Computed values

BEEF-vdW on rev-vdW-DF2 geometries gives an ordered monolayer of the thiol C10H5F17S (R-SH → RS* + ½ H2, R = 1H,1H,2H,2H-perfluorodecyl) on bare CoSi2(111), ending in a Si-Co-Si trilayer (remark: this kind of calculation missed its lab check) a packing density with the lowest energy per molecule among 2.34, 2.73 and 3.28 of 2.73 molecules/nm². ωB97M-V/C-PCM//B3LYP-D4 gives the aqueous cleavage of the Si-O bond of SiF-O at a bridgehead of the cage Si(OSiH2O)3SiH (a cluster model of SiO2) by HF2⁻ (3 further explicit waters, etchant at 1 mol/L, associative path) (remark: this method missed its lab check; the change with temperature is unreliable) a log10 k (Eyring, per bond, k in s⁻¹, 80 °C, 1 M etchant) of 4.0. DFT-HSE06 predicts that a substitutional Au impurity at the La site (Au_La) in rhombohedral LaAlO₃ (space group R3̄c, No. 167) (remark: a charge may not be stable) has a minimum stable charge state of -4 e. a mean-field microkinetic model on RPBE//rev-vdW-DF2 (worse than guessing on published processes) predicts that the thermal ALD cycle MoF₆ → purge → SiHCl₃ → purge → H₂ → purge for Mo₅Si₃ on the Si-terminated (110) surface of Mo₅Si₃ (doses: 10 Pa for 2 s then 100 Pa for 10 s then 100 Pa for 10 s, with 5 s purges) (remark: this model missed its lab check; saturation is unsure, as dense layers rebuild the surface; no growth of Mo5Si3; that may be false, as this functional puts deposition too far uphill; not yet steady) has a net areal density of Mo atoms added per cycle at 200 °C of 0.00 atoms/nm² and a net areal density of Si atoms added per cycle at 200 °C of 0.00 atoms/nm². rev-vdW-DF2 predicts that Nb on W's site beside Cl on S's site in free-standing monolayer 2H-WS₂ has an equilibrium charge state at midgap of 0.00 e. PBEsol with a finer k-mesh on r2SCAN+rVV10 geometries gives a w-Al₀.₆₇Sc₀.₃₃N(0001) capacitor (Mo(110) electrodes, shorted, V = 0) (8 cation planes thick, ordered alloy with zigzag chains of the rarer cation, bcc Mo strained to fit the film, single domain, with Mg in place of all the outermost cations at its top interface, at the bottom electrode) (remark: the same calculation in r2SCAN+rVV10 missed its lab check; an interface reacted; includes any change in the interface's bonding) a Φn(P away from electrode) − Φn(P toward electrode) of -0.46 eV. r2SCAN+rVV10 predicts that Sn5 cluster adsorbed on clean RuO₂(110) (lowest-energy isomer identified, without surface reaction) (remark: this method missed its lab check; the slab's magnetism may be an artefact) has an energy released per atom when isolated adatoms aggregate into the cluster (positive if exothermic) of -0.25 eV, an E_(N−1) + E1 − EN (adsorbed clusters and isolated adatom) of -0.12 eV and an average binding energy per atom of the supported cluster, free-atom reference (positive = bound) of 3.99 eV. r2SCAN ΔSCF on r2SCAN+rVV10 geometries predicts that an O atom (bonded to C) of intact adsorbed CO on bare (100)-oriented germanium surface with asymmetric dimers in a primitive (2×2) pattern (surface coverage 0.78 nm⁻²) (remark: less sure, as electrons probably drifted into a level that the hole pulls down) has an O 1s core-level binding energy (CLBE, from the surface's pre-adsorption vacuum level, aligned to one measured peak) of 538.31 eV. DD-PBE0 on r2SCAN geometries gives a single interstitial Y atom in a-SiOCN:H with 11% H (charge state q = +1, electron chemical potential at midgap, average over the cells' most stable sites) (remark: not checked against measurements; the glass is a bond-switching model) a solution energy relative to an isolated Y atom of -5.36 eV. DFT-HSE06 predicts that a vacancy on the C site near the interface of SiO₂ on the polar faces of 4H-polytype SiC, model 3 (3.2 Å into the 4H-SiC from interface 2, the C face, (000-1), of 4H-SiC against SiO2, at a site bonded to 4 Si, Fermi level at the VBM of 4H-SiC, against graphite) (remark: one site in one model; the carrier is trapped on other atoms nearby; involves a charge that breaks a bond of the interface's own; not checked against measurements) has an E_form(q = -1) of 7.18 eV and an E_form(q = -2) of 9.68 eV. r2SCAN+rVV10 gives the reaction H(g) → H(surface) on (112̄0) face of 4H-SiC, initially bare, after uptake of 1.9 H per square nanometre (1.07 nm² supercell) (remark: this method missed its lab check on metals) a coverage-averaged reaction energy, 0 → this coverage of -3.60 eV. DFT-HSE06 predicts that the complex formed by a substitutional Si impurity at the Zr site and a substitutional Ta impurity at the Zr site (Si_Zr–Ta_Zr) in baddeleyite (ZrO₂) (charge 0, spin 1/2, about C1 symmetry, nucleus: O with 1 Si at 1.69 Å and 2 Zr at 2.13 to 2.18 Å, 1.69 Å from the atom with the most spin) (remark: this charge is never the stable one) has a principal component of A(¹⁷O) with the smallest absolute value of -26.9 MHz, a principal component of A(¹⁷O) with the second-largest magnitude of -27.5 MHz, a largest-magnitude principal value of the ¹⁷O hyperfine tensor of -52.8 MHz and a core correction A1c to the ¹⁷O Fermi-contact hyperfine coupling of 6.24 MHz. r2SCAN ΔSCF on r2SCAN+rVV10 geometries predicts that an O atom (in CHO2; bonded to C; accepting an H bond from O) of reacted HCOOH (split into CHO2 (on Ga) and H (on O)) on hydroxyl-terminated beta-Ga₂O₃ (010) surface carrying 5.8 OH/nm² at terminal sites and 5.8 OH/nm² at bridging sites (surface coverage 0.73 nm⁻²) (remark: its lab check passed, but had no case like this; other products may be lower) has an O 1s core-level binding energy (CLBE, from the surface's pre-adsorption vacuum level, aligned to one measured peak) of 537.15 eV, a XPS chemical shift of O 1s from the substrate component of 1.41 eV, an O 1s XPS shift due to initial-state effects, measured from the substrate's own peak of 0.33 eV and a final-state term of ΔEB(O 1s) relative to the substrate peak of 1.08 eV. ωB97X-D3(BJ) gives the gas-phase reaction SiH[N(CH₃)₂]3 + SiH₂Cl₂ → SiCl[N(CH₃)₂]3 + SiH₃Cl a Si-Cl distance (new bond, first product) of 2.09 angstrom, a MBO of the newly formed Si–Cl bond in product 1 of 1.10, a partial atomic charge (Hirshfeld) on Si in product 1 of 0.44 e, a newly formed Si–H bond distance in product 2 of 1.48 angstrom, a Mayer bond order of the new Si-H bond in the second product of 0.95 and a partial atomic charge of silicon in the second product (Hirshfeld method) of 0.34 e. PBEsol ΔSCF on r2SCAN+rVV10 geometries predicts that an N atom (in C8H20N2Si; bonded to 2 C and Si, and to Ru of the surface) of reacted SiH2(NEt2)2 (split into C8H20N2Si (on O and Ru) and 2 × H (on Ru)) on Ru(0001) with one hcp-bound O atom per four top-layer Ru atoms (2×2 periodicity) (surface coverage 0.57 nm⁻²) (remark: its lab check passed, but had no case like this; other products may be lower) has a N 1s core-level binding energy relative to EF (calibrated against one experimental peak) of 398.67 eV. RPBE//rev-vdW-DF2 predicts that the dissociation of adsorbed CHCCHCHCCH₂C into adsorbed CCH₂CCHCHCC and H on Ir(100) has an energy barrier for the surface reaction from the adsorbed initial state of 1.04 eV.